DFT results

- rhombohedral Pt3PdBa2 (R-3m, no. 166): r²SCAN resistivity–mean free path product along the worst axis 58.5 ×10⁻¹⁶ Ω m²